Calculated properties

r²SCAN+rVV10 gives BaAg2(CO3)2 (P-3, trigonal) a mean net atomic charge of Ag from Bader analysis of 0.68 e, a mean net atomic charge of Ba from Bader analysis of 1.67 e, a mean net atomic charge of C from Bader analysis of 2.33 e and a mean net atomic charge of O from Bader analysis of -1.28 e.